DFT results

rev-vdW-DF2 gives monoclinic CuPbS$_{3}$ (P2$_{1}$/m, No. 11) (lattice parameters set to CuGeS$_{3}$ values) (remark: doubtful: a control may not isolate what it is meant to, or may not be quite as described) an electronic density of states near the Fermi level (within about 0.2 eV) of 0.336 states/eV per atom.